amorphous HfO$_{2}$ with 6.7 OH groups/nm², O atom (bonded to S; accepting an H bond from O) of intact adsorbed SO2, adsorption density 0.84 nm⁻² by r2SCAN ΔSCF on r2SCAN+rVV10 geometries (remark: its lab check passed, but had no case like this; one small patch, and a learned potential made the glass) -> O 1s binding energy (referenced to the vacuum level of the adsorbate-free surface, calibrated to one measured line) 535.63 eV, O 1s binding energy shift relative to the substrate peak 1.28 eV, ΔBE_initial(O 1s) vs. substrate peak 0.37 eV, relaxation contribution to the O 1s chemical shift with respect to the substrate peak 0.91 eV
α-cristobalite SiO$_{2}$(101) slab with single (Q3) silanols at a coverage of 4.9 nm⁻², O atom (in Cl2HO3Si; bonded to 2 O) of the adsorbed product of the step O-SiHCl2* + O3 → O-SiCl2(OOOH)* (earlier: SiHCl3 binds at O-H and loses Cl as HCl), adsorption density 0.61 nm⁻² by PBEsol ΔSCF on r2SCAN+rVV10 geometries (remark: its lab check passed, but had no case like this; the product may have lower forms; less sure, as electrons probably drifted into a level that the hole pulls down) -> O 1s binding energy (referenced to the vacuum level of the adsorbate-free surface, calibrated to one measured line) 541.12 eV, O 1s binding energy shift relative to the substrate peak 3.18 eV